Simulation summary

We ran GGA-PBE on 3C-SiC (F-43m, #216) (remark: doubtful: it includes the strain energy of another functional's geometry) and found that its energy relative to the Cm phase is -267.3 meV per atom.
When zinc-blende SiGe (F-43m, #216) is calculated with r²SCAN+rVV10 (remark: doubtful: it includes the strain energy of another functional's geometry), the energy relative to the Cm phase is 9.33 meV per atom.